Computed values

C6H14Cl2N2O2Zn in P-1, No. 2 by HSE06+D3(BJ) => computed E_g 5.7 eV
NiCoGe in I4mm by HSE06 hybrid DFT (remark: doubtful: it relaxed to a cell whose proportions differ from the given one's by over 8%) => DOS within ~0.2 eV of E_F 0.332 states/eV per atom, spin polarisation in the vicinity of the Fermi level -25.88 %, largest single-site spin moment (m_max) 1.926 Bohr magnetons
La10Ag8ZnAu in I4/mmm, No. 139 by SevenNet-0 (machine-learned potential) => B_0 51 GPa
ordered Ti2Mo0.5W0.5Ni in P4/mmm, No. 123 by SevenNet-l3i5 (machine-learned potential) (remark: without LO-TO splitting) => highest phonon wavenumber at q = 0 (without LO–TO splitting) 265 cm^-1
Mg2CdGeSe4 in Cm, No. 8 by DFT-LDA => DOS within ~0.2 eV of E_F 0.054 states/eV per atom
HfPdSb in P-62m, No. 189 by PET-OMat-S (machine-learned potential) => V/N 20 Å3/atom
SbSe2 in P-3m1, No. 164 by r2SCAN+D3(BJ) => formation energy per atom -0.2 eV/atom
Ru3Ni2Al5 in P2/m, No. 10 by r2SCAN meta-GGA => V/N 13 Å3/atom
Ni2Ru3 in Immm by SevenNet-l3i5 (machine-learned potential) (remark: without LO-TO splitting) => highest phonon wavenumber at q = 0 (without LO–TO splitting) 249 cm^-1
Rh3Co4Ni in Pm by DFT (PBEsol) => unit-cell parameter a 5.141 Å, lattice parameter b 2.587 Å, unit cell dimension c 7.105 Å, density ρ 10.60 g/cc, mean nearest-neighbour (NN) spacing 2.461 Å, angle between the a and c axes of the conventional cell 90.09 deg
MoCoNi2Si5 in Imm2, No. 44 by HLE17 => computed E_g 0.0 eV
CdZn2Se3 in P3m1, No. 156 by DFT (PBEsol) => computed direct band gap 0.714 eV
Ga2BiSb in Pmm2, No. 25 by PET-MAD-S 1.6 (machine-learned potential) => formation energy per atom -0.1 eV/atom
Ir5Co in Amm2, No. 38, parallel spin configuration by LDA (VWN) => computed E_g 0.0 eV
InSeBr in P63mc by DFT-LDA (remark: doubtful: it includes the strain energy of another functional's geometry) => formation energy per atom -0.8 eV/atom
NbSTe in Cm, No. 8, 6 GPa by r2SCAN+rVV10 => d_max from S to its first coordination shell 2.512 Å, relative volume change -10.74 %